DFT results

1T-HfSe2 (P-3m1), 2D slab, 3 monolayers by PBE+D3(BJ) → electron affinity (EA) 5.05 eV
ilmenite-type KO3Sb, (11-20) slab, slab thickness = 8.2 Å by PBE+D3(BJ) → electron affinity (EA) 3.97 eV
ordered Cd0.5Zn0.5O, slab cut parallel to the (11-20) plane, approximately 8 Å thick, indexed in the ordered unit cell, with Mg on the outermost Cd sites by GGA-PBE → electron affinity (EA) 4.39 eV
PbS3Sn2 (P-3m1), (10-10) slab, slab thickness = 3.6 Å by GGA-PBEsol → electron affinity (EA) 3.97 eV
CGe3Si6 (Cm), (010) slab, slab thickness = 3.8 Å by GGA-PBE → electron affinity (EA) 4.30 eV
HKS (P21/m), (010) slab, slab thickness = 12.2 Å by HSE → electron affinity (EA) 1.44 eV
ordered Sn0.2Ge0.8Te (Cm), (010) slab, slab thickness = 8.4 Å by GGA-PBEsol → electron affinity (EA) 4.09 eV
rock-salt PbSe (Fm-3m), (001) surface, 12.4 Å film by SCAN → electron affinity (EA) 3.40 eV; vs lab value: PbSe (Fm-3m): electron affinity 4.2 eV